Calculated properties

gas-phase reaction InH2(hmds) → InH2 + hmds, hmds: bis(trimethylsilyl)amido; PBE0-D3(BJ); initial-state In-N bond length for the ligand that is lost 2.057 angstrom; total Wiberg-Mayer bond index to the leaving ligand 0.85; k_rel (relaxed force constant) of the bond undergoing dissociation 241 N/m; Σq_Bader over the atoms of the leaving ligand, reactant state -0.57 e; non-ZPE-corrected dissociation energy to fragments in their unrelaxed geometries 353 kJ mol⁻¹
Ga2O3 with an amorphous structure, O atom (of a hydroxyl; neighbours Ga at 1.87 Å (which has 4 O), Ga at 1.95 Å (5 O); H at 1.002 Å; 1.0 Å from the defect) at interstitial H (charge +1; as a hydroxyl; nearest metals Ga at 2.4 Å, Ga at 2.4 Å, Ga at 2.7 Å, Ga at 2.7 Å and Ga at 2.7 Å); LAK on r2SCAN geometries (remark: such values missed their lab check; a learned potential made the glass; the sign means little, as η is near 1); oxygen-17 quadrupolar coupling C_Q 6.13 MHz; EFG tensor asymmetry 0.93
monoclinic HfO2 in P21/c, Zr on Hf's site, with the pure elements as reservoirs; HSE (remark: a hybrid suits this metal reservoir poorly; not checked against measurements); energy of defect formation with the Fermi level at the gap centre 0.12 eV; energetically most favorable charge state, Fermi level halfway between VBM and CBM 0.00 e; formation energy in the 0 charge state with the Fermi level at the valence band maximum 0.12 eV; formation energy in the -1 charge state with the Fermi level at the valence band maximum 5.68 eV
N2 on Te's site in free-standing monolayer 2H-MoTe2; rev-vdW-DF2 (remark: not checked against measurements); E^f[D^0] with N2 gas and solid Te as reservoirs 2.37 eV
diamond cubic Si, N_Si, q = -1, N relaxed off-site, no electron–phonon scattering; HSE06 (partly with r2SCAN force constants) + T-matrix and Boltzmann transport (remark: the same calculation in r2SCAN missed its lab check on dopants that give free carriers; from a small supercell, whose images affect the defect strongly); number density of defects degrading the 300 K lattice thermal conductivity by 10% 3.5e+18 per cm³; number density of defects degrading the 300 K lattice thermal conductivity by 50% 6.2e+19 per cm³
amorphous In-Zn mixed oxide with a molar In-to-Zn ratio of 5:1, O atom (bonded to 3 In at 2.01 to 2.09 Å), defect-free quenched configuration #1; r2SCAN with semicore states (remark: such values missed their lab check; a learned potential made the glass); oxygen-17 quadrupolar coupling C_Q 6.14 MHz
oxygen vacancy in low-density amorphous InGaZnO4 (5.24 g/cm³), averaged over sites; r²SCAN (remark: a learned potential made the glass; not checked against measurements; the RPA puts such levels lower in energy); (2+/0) transition level below the conduction band -0.01 eV; thermodynamic transition level ε(+2/0) measured downwards from the CBM, after any downhill hop in each charge state -0.12 eV; (+2/0) level depth below EC, both charge states fixed at one site 0.03 eV
[Pb(C2O4)(H2O)2] species in an aqueous medium, distorted seesaw, singlet, ligand bound by 2 carboxyl O; ligand, in any protonation state: oxalate; B3LYP-D4/C-PCM with no outer waters; r(O–H) for the most positive H 0.972 angstrom; vibrational ZPE 189.0 kJ mol⁻¹; coordination number of Pb 4
single Co dopant replacing a host atom 1.8 Å under the Ir(100) surface; RPBE on rescaled rev-vdW-DF2 geometries (remark: the same calculation in rev-vdW-DF2 missed its lab check on pure metals; the real surface reconstructs, unlike this one; its moment differs between functionals, so its structure may too); energy of substituting an atom from ferromagnetic solid cobalt for iridium, with the removed atom going to solid iridium 0.06 eV; segregation energy relative to the equivalent site 3.8 Å below the surface (negative if this site is favored) -0.07 eV
B substituting for Si at the (011) twin boundary in C54 TiSi2, 3.53 nm⁻² solute, setting a < b < c; r2SCAN + Landauer transport (remark: this method missed its lab check on pure metals' clean boundaries; may not be converged); impurity-induced excess boundary resistance (resistance × area) 0.015 fΩ m²; AR 0.842 fΩ m²; R̄ 34.0 %; Landauer conductance per unit area 0.4036 ×10¹⁵ S/m²
zinc-blende Ge0.5Si0.5, N_i, modeled as ordered, q = -1 defects at 1E20/cm³, 300 K, single-mode relaxation-time approximation, no phonon scattering by electrons or holes; r2SCAN + T-matrix and Boltzmann transport (remark: this method missed its lab check on dopants that give free carriers; the real, disordered material conducts heat much less well); frequency below which phonons contribute 50% of κL 1.5 THz; phonon mean free path ℓ at which the normalised accumulated κ is 50% 690 nm
gas-phase reaction CH3C(CH3)C(CH3)CH3 → dmbd + H2, dmbd: 2,3-dimethylbutadiene; transition-state theory on ωB97M-V//PBE0-D3(BJ) with Lindemann falloff (remark: this method missed its lab check on main-group rates); lg(k/s⁻¹) at 300 °C in 100 Pa of N2 -11.5